When CH/PtTeS bilayer is calculated with r2SCAN+rVV10 with HSE06 band edges (remark: unreliable, as it has next to no gap), the conduction-band edge of the top layer above that of the bottom layer is 3.55 eV.
We ran r2SCAN on Nb5Si3 on Ge(111) and found that its interfacial energy is 1.18 J m-2.
When a fcc Au(100)/orthorhombic SiSe2(110) junction is calculated with r2SCAN+rVV10 (remark: this method failed a lab check: work of separation), the W_sep is 0.414 J m-2.
We ran r2SCAN on AlCu4 (P213) and found that its B0 is 146 GPa.
We ran r2SCAN+rVV10 on a tetragonal SnO(001)/tetragonal ZnGeP2(100) junction and found that its W_sep is 0.517 J m-2, its smallest cross-interface atomic separation is 2.66 Å and its interface dipole potential is -0.460 eV.
When wolframite NiWO4(120) deposited on hexagonal BaNiO3(10-10) is calculated with r2SCAN+rVV10 with HSE06 band edges, the valence-band edge of the film above that of the substrate is 0.147 eV and the conduction-band edge of the film above that of the substrate is 0.837 eV.
When an orthorhombic Zr2Se(010)/β-Zr2N2S(10-10) junction is calculated with r2SCAN+rVV10, the smallest cross-interface atomic separation is 2.07 Å and the interface dipole potential is -0.509 eV.
We ran r2SCAN+rVV10 with HSE06 band edges on AuIn2(111)/single-layer PdSe2 (remark: the sheet didn't stay whole; this method failed a lab check: a barrier's change between two contacts, against spectra) and found that its φBn is 0.721 eV and its φBp is 1.52 eV.
We ran r2SCAN+rVV10 on a cubic TiN(100)/orthorhombic SrCaSi(100) junction (remark: this method failed a lab check: work of separation) and found that its W_sep is 0.659 J m-2.
We ran r2SCAN+rVV10 with HSE06 band edges on a C15 MgCu2(110) contact on rhombohedral AlF3(10-14), coincidence cell 2 (remark: this method failed a lab check: a barrier's change between two metals on one substrate) and found that its φBn is 2.71 eV and its φBp is 8.03 eV.
We ran r2SCAN+rVV10 on a hexagonal GaS(0001)/tetragonal Ba2OTe(001) junction and found that its W_sep is 0.262 J m-2, its smallest cross-interface atomic separation is 3.50 Å and its interface dipole potential is 0.134 eV.
When a cubic V3Sb(110)/hexagonal NbAu2(10-11) junction is calculated with r2SCAN+rVV10, the W_sep is 4.44 J m-2, the smallest cross-interface atomic separation is 2.41 Å and the contact potential difference is -0.980 eV.
When a bcc Na(100)/tetragonal MgF2(100) junction, coincidence cell 4 is calculated with r2SCAN+rVV10 (remark: this method failed a lab check: work of separation), the W_sep is 0.324 J m-2.
When a hexagonal ZnO(11-20)/tetragonal AlInP2(112) [zincblende (110)] junction is calculated with r2SCAN+rVV10, the W_sep is 1.20 J m-2, the smallest cross-interface atomic separation is 1.68 Å and the interface dipole potential is 0.0161 eV.
When rhombohedral Sb2Te2Se(0001) deposited on hexagonal MoSe2(0001) is calculated with r2SCAN+rVV10 with HSE06 band edges, the valence-band edge of the film above that of the substrate is 0.478 eV and the conduction-band edge of the film above that of the substrate is -0.716 eV.
We ran r2SCAN+rVV10 on Pb(111) on HfSiO4(100) (zircon structure) (remark: this method failed a lab check: a work of adhesion's change between two substrates) and found that its W_sep is 0.430 J m-2, its work of adhesion (limited to the metal's work of cohesion) is 0.434 J m-2 and its θc is 93.9 °.
When Ia-3 Y2O3(110) on P-3m1 CaMg2Sb2(10-11) is calculated with r2SCAN+rVV10, the W_sep is 1.28 J m-2, the smallest cross-interface atomic separation is 1.94 Å and the interface dipole potential is -1.73 eV.
We ran r2SCAN+rVV10 with HSE06 band edges on tetragonal Ca2ZnN2(001) deposited on rhombohedral MgTiO3(10-14) and found that its valence-band edge of the film above that of the substrate is 4.29 eV and its conduction-band edge of the film above that of the substrate is 0.622 eV.
When Fm-3m Th(110) on P63/mmc Na3As(10-10), fit 2 is calculated with r2SCAN+rVV10 (remark: this method failed a lab check: work of separation), the W_sep is 0.765 J m-2.
We ran r2SCAN+rVV10 on an α-BaCu2S2(100)/pyrochlore La2Zr2O7(110) junction and found that its W_sep is 1.22 J m-2, its smallest cross-interface atomic separation is 2.02 Å and its interface dipole potential is 0.144 eV.
We ran r2SCAN+rVV10 on a rhombohedral GeTe(11-20)/tetragonal Cs2HgO2(001) junction and found that its W_sep is 0.451 J m-2, its smallest cross-interface atomic separation is 1.82 Å and its interface dipole potential is 2.93 eV.
When Y2FeCo2 (Immm) is calculated with r2SCAN, the atomic volume is 18.1 Å^3/atom.
We ran r2SCAN+rVV10 with HSE06 band edges on a cubic LaCd(110) contact on orthorhombic ScAlN2(110) [wurtzite (10-10)] (remark: this method failed a lab check: a barrier's change between two metals on one substrate) and found that its φBn is 1.42 eV and its φBp is 2.79 eV.
When Ru(10-10)/single-layer MoTe2 is calculated with r2SCAN+rVV10 with HSE06 band edges (remark: this method failed a lab check: a barrier's change between two contacts, against spectra), the φBn is 0.777 eV and the φBp is 0.598 eV.
We ran r2SCAN on FeCoB2 (P21/m) and found that its atomic volume is 7.8 Å^3/atom.
We ran r2SCAN+rVV10 on a hexagonal LaSeF(10-14)/β-YSF(10-10) junction, coincidence cell 2 and found that its W_sep is 1.04 J m-2, its smallest cross-interface atomic separation is 2.35 Å and its interface dipole potential is -0.799 eV.
When a fcc Pt(100)/tetragonal Zr5Te4(110) junction is calculated with r2SCAN+rVV10, the W_sep is 2.80 J m-2, the smallest cross-interface atomic separation is 2.52 Å and the contact potential difference is 2.22 eV.
We ran r2SCAN+rVV10 on a hexagonal Hf(0001)/rhombohedral Al4C3(0001) junction and found that its smallest cross-interface atomic separation is 2.41 Å and its interface dipole potential is 0.801 eV.
When a rhombohedral Ba3As2O8(0001)/palmierite-type Sr3V2O8(0001) junction is calculated with r2SCAN+rVV10, the W_sep is 1.54 J m-2, the smallest cross-interface atomic separation is 2.66 Å and the interface dipole potential is -0.230 eV.
We ran r2SCAN+rVV10 with HSE06 band edges on a fcc Pd(100) contact on tetragonal LaCuOSe(102) (remark: this method failed a lab check: a barrier's change between two metals on one substrate) and found that its φBn is 1.91 eV and its φBp is 0.718 eV.
We ran r2SCAN+rVV10 on an orthorhombic Sr3As4(110)/monoclinic Ga2O3(100) junction and found that its W_sep is 0.645 J m-2, its smallest cross-interface atomic separation is 2.40 Å and its interface dipole potential is -0.395 eV.
We ran r2SCAN+rVV10 with HSE06 band edges on tetragonal ZrO2(001) deposited on tetragonal Ba2HfS4(001) and found that its valence-band edge of the film above that of the substrate is -2.29 eV and its conduction-band edge of the film above that of the substrate is 1.78 eV.